When cubic Mn6OsGe (Fm-3m) is calculated with r²SCAN (remark: the magnetic order is undecided), the largest atomic moment is 3.70 μB, the magnetisation is 0.64 T, the size of the spin polarisation at Fermi level is 1 % and the lead of parallel spins over the best other order is -195 meV per magnetic atom.
We ran PBEsol, at 300 K with vibrations on orthorhombic Ca3Zn5Ge (Imm2) and found that its volume at 300 K with vibrations by PBEsol is 20.41 Å³ per atom.
When orthorhombic Cr2SiB2 (Pmmn) is calculated with r²SCAN, the volume is 9.0 Å³/atom.
When trigonal LiCr2F6 (P321) is calculated with r2SCAN+U, the density is 3.65 g/cm³ and the energy above competing phases is 11 meV/atom.
When cubic lithium sulfide is calculated with r2SCAN+rVV10, the density is 1.67 g/cm³, the energy above competing phases is -793 meV/atom and the cohesive energy is 3.62 eV/atom. Experimentally, it has a density of 1.7 g/cm³ and a cohesive energy of 3.59 eV per atom (heats of formation).
We ran r2SCAN+U on Ni2FeCl6 (P42/mnm) and found that its volume is 20.2 Å³/atom.
When triclinic Zr3N3I2Cl2 (P1) is calculated with r2SCAN+rVV10, the calculated least direct gap is 1.16 eV.
When LuMgBC2 (C2/m) is calculated with r²SCAN, the calculated least direct gap is 1.32 eV.